First-principles data

Y8CN3S4 (R-3m) | r2SCAN | shear modulus: 83.5 GPa | Young's modulus: 204 GPa | Poisson ratio: 0.22 | density: 5.15 g/cm³ | hydrostatic bulk modulus: 122 GPa | universal anisotropy index: 0.21
La4Ir2Pt (I-42d) | r2SCAN | nearest neighbours (La–Ir): 2.83 Å | nearest neighbours (La–Pt): 2.94 Å
PtCu2Au (P4/mmm) | r2SCAN | mean Bader basin volume (Pt): 17.7 Å³ | mean Bader basin volume (Cu): 10.4 Å³ | mean Bader basin volume (Au): 17.2 Å³
Nb4CoGe (P4/mcc) | r2SCAN | resistivity times mean free path along worst axis: 22.1 ×10⁻¹⁶ Ω m²